Computed values

- ScInSb2 (space group P2/m): r²SCAN+rVV10 formation enthalpy -0.43 eV atom⁻¹